Relaxed structures from a DFT study of the reaction (CH3)2NNH2* → CH3N(CH2)NH2* + H* on Ir(111) precovered with 2.9 PF3 per nm²

They can include metastable forms and reference structures, such as a clean host or a free molecule. Learned potentials proposed many of the starting structures, and made any amorphous part.

A slab (F9Ir96P3), relaxed in rev-vdW-DF2 with the first 64 atoms held:
108
Lattice="10.9144 0 0 -5.4572 9.4522 0 0 0 27.5" pbc="T T F"
Ir 1.364 0.788 6
Ir 4.093 0.788 6
Ir 6.822 0.788 6
Ir 9.55 0.788 6
Ir 0 3.151 6
Ir 2.729 3.151 6
Ir 5.457 3.151 6
Ir 8.186 3.151 6
Ir -1.364 5.514 6
Ir 1.364 5.514 6
Ir 4.093 5.514 6
Ir 6.822 5.514 6
Ir -2.729 7.877 6
Ir 0 7.877 6
Ir 2.729 7.877 6
Ir 5.457 7.877 6
Ir 0 0 8.228
Ir 2.729 0 8.228
Ir 5.457 0 8.228
Ir 8.186 0 8.228
Ir -1.364 2.363 8.228
Ir 1.364 2.363 8.228
Ir 4.093 2.363 8.228
Ir 6.822 2.363 8.228
Ir -2.729 4.726 8.228
Ir 0 4.726 8.228
Ir 2.729 4.726 8.228
Ir 5.457 4.726 8.228
Ir -4.093 7.089 8.228
Ir -1.364 7.089 8.228
Ir 1.364 7.089 8.228
Ir 4.093 7.089 8.228
Ir 0 1.575 10.456
Ir 2.729 1.575 10.456
Ir 5.457 1.575 10.456
Ir 8.186 1.575 10.456
Ir -1.364 3.938 10.456
Ir 1.364 3.938 10.456
Ir 4.093 3.938 10.456
Ir 6.822 3.938 10.456
Ir -2.729 6.301 10.456
Ir 0 6.301 10.456
Ir 2.729 6.301 10.456
Ir 5.457 6.301 10.456
Ir -4.093 8.665 10.456
Ir -1.364 8.665 10.456
Ir 1.364 8.665 10.456
Ir 4.093 8.665 10.456
Ir 1.364 0.788 12.684
Ir 4.093 0.788 12.684
Ir 6.822 0.788 12.684
Ir 9.55 0.788 12.684
Ir 0 3.151 12.684
Ir 2.729 3.151 12.684
Ir 5.457 3.151 12.684
Ir 8.186 3.151 12.684
Ir -1.364 5.514 12.684
Ir 1.364 5.514 12.684
Ir 4.093 5.514 12.684
Ir 6.822 5.514 12.684
Ir -2.729 7.877 12.684
Ir 0 7.877 12.684
Ir 2.729 7.877 12.684
Ir 5.457 7.877 12.684
Ir 8.19 0.005 14.916
Ir 1.359 2.366 14.899
Ir 4.106 2.367 14.896
Ir 6.837 2.36 14.912
Ir 9.544 2.357 14.913
Ir -2.722 4.722 14.887
Ir 0.002 4.735 14.912
Ir 2.734 4.732 14.887
Ir 5.465 4.737 14.914
Ir -1.354 7.078 14.913
Ir 1.362 7.083 14.916
Ir 4.102 7.084 14.916
Ir 6.816 7.076 14.914
Ir -2.725 9.439 14.896
Ir 0.013 9.444 14.888
Ir 5.455 9.445 14.887
Ir 0.038 1.566 17.073
Ir 2.745 1.566 17.075
Ir 5.445 1.566 17.068
Ir -1.359 3.939 17.071
Ir 1.392 3.908 17.069
Ir 4.087 3.918 17.074
Ir 6.842 3.929 17.069
Ir -2.716 6.289 17.069
Ir 2.741 6.285 17.068
Ir -4.077 8.681 17.069
Ir -1.361 8.679 17.073
Ir 1.363 8.668 17.067
Ir 4.117 8.658 17.068
Ir 8.202 1.567 17.303
Ir 0.013 6.295 17.304
Ir 5.472 6.291 17.303
P 8.207 1.563 19.458
P 0.017 6.295 19.458
P 5.471 6.29 19.458
F 8.844 0.346 20.222
F 6.842 1.621 20.232
F 8.947 2.719 20.224
F 0.709 5.114 20.226
F 6.134 5.088 20.223
F -1.354 6.288 20.228
F 4.1 6.313 20.227
F 0.696 7.488 20.224
F 6.178 7.461 20.227
